formula	space group	system	method	remark	result
3C-SiC	F-43m	I on C's site, charge +3, no free-carrier scattering, 1e20 defects/cm³	r2SCAN + T-matrix and Boltzmann transport	this method missed its lab check on dopants that give free carriers; the defect's scattering is probably a little low; may not be converged in the phonon mesh	lattice thermal conductivity κL at 300 K for a boundary mean free path of 20 nm 27.7 W m⁻¹ K⁻¹; lattice thermal conductivity κL at 300 K for a boundary mean free path of 100 nm 56.4 W m⁻¹ K⁻¹; lattice thermal conductivity κL at 300 K for a boundary mean free path of 1000 nm 85.5 W m⁻¹ K⁻¹
rock-salt MgO	-	P at the Mg position, charge state +1, free-carrier scattering neglected, defect concentration 1 × 10²⁰ cm⁻³	r2SCAN + T-matrix and Boltzmann transport	this method missed its lab check on dopants that give free carriers; the defect's scattering is probably a little low	lattice thermal conductivity κL at 300 K for a boundary mean free path of 20 nm 15.6 W m⁻¹ K⁻¹; lattice thermal conductivity κL at 300 K for a boundary mean free path of 100 nm 23.7 W m⁻¹ K⁻¹; lattice thermal conductivity κL at 300 K for a boundary mean free path of 1000 nm 31.8 W m⁻¹ K⁻¹
wurtzite GaN	-	Cu at the Ga position, charge state -1, 1 unpaired electron, free-carrier scattering neglected, defect concentration 1×10²⁰ cm⁻³, directionally averaged	r2SCAN + T-matrix and Boltzmann transport	this method missed its lab check on dopants that give free carriers; the defect's scattering is probably a little low; leaves out scattering by the defect's spin or reorientation	lattice thermal conductivity κL at 300 K for a boundary mean free path of 20 nm 16.0 W m⁻¹ K⁻¹; lattice thermal conductivity κL at 300 K for a boundary mean free path of 100 nm 32.9 W m⁻¹ K⁻¹; lattice thermal conductivity κL at 300 K for a boundary mean free path of 1000 nm 50.7 W m⁻¹ K⁻¹
zinc-blende Ge0.5Si0.5	-	Re at the Ge position, ordered approximant, net defect charge -1 e, 1×10²⁶ defects/m³, e-ph scattering omitted	PBEsol (partly with r2SCAN force constants) + T-matrix and Boltzmann transport	the same calculation in r2SCAN missed its lab check on dopants that give free carriers; the real, disordered material conducts heat much less well	lattice thermal conductivity κL at 300 K for a boundary mean free path of 20 nm 7.22 W m⁻¹ K⁻¹; lattice thermal conductivity κL at 300 K for a boundary mean free path of 100 nm 14.4 W m⁻¹ K⁻¹; lattice thermal conductivity κL at 300 K for a boundary mean free path of 1000 nm 24.6 W m⁻¹ K⁻¹
zinc-blende BP	F-43m	Si at the B position, charge state +1, free-carrier scattering neglected, defect concentration 1 × 10²⁰ cm⁻³	HSE06 (partly with r2SCAN force constants) + T-matrix and Boltzmann transport	the same calculation in r2SCAN missed its lab check on dopants that give free carriers	lattice thermal conductivity κL at 300 K in the mass-only approximation for defect scattering 390 W m⁻¹ K⁻¹; phonon thermal conductivity at 300 K with defect-induced force-constant changes but no mass difference 387 W m⁻¹ K⁻¹
monoclinic HfO2	-	F at the O position, O_3c site, defect charge -1, scattering by carriers omitted, directional average	HSE06 (partly with r2SCAN force constants) + T-matrix and Boltzmann transport	the same calculation in r2SCAN missed its lab check on dopants that give free carriers; the defect's scattering is probably a little low; the change in the bonds probably reaches beyond the atoms calculated; the host's anharmonic force constants fit less well than usual	kL (300 K, defect conc. 1e17 cm⁻³) 13.1 W m⁻¹ K⁻¹; κL at 300 K with 1 × 10¹⁸ defects/cm³ 13.0 W m⁻¹ K⁻¹; κL at 300 K with 1 × 10¹⁹ defects/cm³ 12.9 W m⁻¹ K⁻¹; lattice thermal conductivity (LTC) with 1 × 10^20 defects/cm^3 at T = 300 K 11.5 W m⁻¹ K⁻¹; κL at 300 K with 1 × 10²¹ defects/cm³ 7.20 W m⁻¹ K⁻¹
wurtzite BeO	P6_3mc	C at the Be position, orientationally averaged, 1×10²⁰ cm⁻³ defects in the -4 charge state, C displaced on relaxation into an interstitial–vacancy-like pair, without phonon–carrier scattering	PBEsol (partly with r2SCAN force constants) + T-matrix and Boltzmann transport	the same calculation in r2SCAN missed its lab check on dopants that give free carriers	lattice thermal conductivity κL at 300 K in the mass-only approximation for defect scattering 362 W m⁻¹ K⁻¹
ZnInGaO4	R3m	Fe on Zn's site, ordered model, charge +2, 4 unpaired electrons, no free-carrier scattering, 1e20 defects/cm³	r2SCAN + T-matrix and Boltzmann transport	this method missed its lab check on dopants that give free carriers; the defect's scattering is probably a little low; leaves out scattering by the defect's spin or reorientation; the real, disordered material conducts heat much less well	lattice thermal conductivity perpendicular to the c axis at 300 K 22.6 W m⁻¹ K⁻¹; κL ∥ c at 300 K 17.5 W m⁻¹ K⁻¹
wurtzite AlN	-	Ni at the Al position, charge state 0, 3 unpaired spins, isotropic average	r2SCAN + T-matrix and Boltzmann transport	this method missed its lab check; leaves out scattering by the defect's spin or reorientation	kL (300 K, defect conc. 1e17 cm⁻³) 344 W m⁻¹ K⁻¹; κL at 300 K with 1 × 10¹⁸ defects/cm³ 338 W m⁻¹ K⁻¹; κL at 300 K with 1 × 10¹⁹ defects/cm³ 300 W m⁻¹ K⁻¹; lattice thermal conductivity (LTC) with 1 × 10^20 defects/cm^3 at T = 300 K 185 W m⁻¹ K⁻¹; κL at 300 K with 1 × 10²¹ defects/cm³ 74.8 W m⁻¹ K⁻¹
β-Ga2O3	C2/m	Zr at the Ga position, direction-averaged, octahedral Ga position, defect charge +1, N_defect = 1 x 10^20 cm^-3, carrier scattering of phonons omitted	PBEsol (partly with r2SCAN force constants) + T-matrix and Boltzmann transport	the same calculation in r2SCAN missed its lab check on dopants that give free carriers; the defect's scattering is probably a little low	phonon thermal conductivity at 300 K with defect-induced force-constant changes but no mass difference 14.9 W m⁻¹ K⁻¹
alpha-Al2O3	R-3c	As on O's site, charge -1, no free-carrier scattering, 1e20 defects/cm³	PBEsol (partly with r2SCAN force constants) + T-matrix and Boltzmann transport	the same calculation in r2SCAN missed its lab check on dopants that give free carriers; the defect's scattering is probably a little low	lattice thermal conductivity perpendicular to the c axis at 300 K 23.8 W m⁻¹ K⁻¹; κL ∥ c at 300 K 23.5 W m⁻¹ K⁻¹
zinc-blende BN	-	Sb at the B position, charge state +2, free-carrier scattering neglected, defect concentration 1 × 10²⁰ cm⁻³	HSE06 (partly with r2SCAN force constants) + T-matrix and Boltzmann transport	the same calculation in r2SCAN missed its lab check on dopants that give free carriers; from a small supercell, whose images affect the defect strongly	lattice thermal conductivity κL at 300 K in the mass-only approximation for defect scattering 346 W m⁻¹ K⁻¹